DFT results

With r2SCAN, we obtain for η-W6Fe6C(1 0 0) (top layer half a layer of Fe, then 2 Fe and W) a magnetization integrated within the sphere around each topmost Fe atom of 2.92 μ_B.
Calculations on Y3Ir(1 0 0) (space group Pnma, no. 62) (top layer 2 Y, then Ir) with r2SCAN yield a WF of 2.78 eV.
With HSE06, we obtain for N on O's site next to N on O's site in α-quartz GeO2 (space group P3121) a binding energy of the complex (energy cost of separating the pair) for E_F = E_v + E_g/2 of 1.60 eV, a binding energy of the complex (energy cost of separating the pair) for n-type limit, E_F = E_c of -0.51 eV and a binding energy of the complex (energy cost of separating the pair) for neutral pair from neutral constituents of 1.20 eV.
Calculations on Si_Hf–Ti_Hf in hafnon (HfSiO4) with HSE06 (remark: Si_Hf–Ti_Hf(-4) may not be converged) yield a magnetic moment (q = -4) of 2 μ_B.